Q: What does AM05 give for C18H12N4 [P-1, No. 2] (at 1.5 GPa)?
A: The computed band gap is 1.34 eV.

Task: estimate the DFT-HSE06 result for SnAuSb [F-43m, No. 216].
Answer: computed band gap 0.00 eV

Q: What does HSE03+SOC give for TaNb2SiGe5 [C2, No. 5]?
A: The computed band gap is 0.00 eV.

Task: estimate the PBEsol+DMFT result for Ni3Co3FeMn [Cccm, No. 66].
Answer: computed band gap 0.00 eV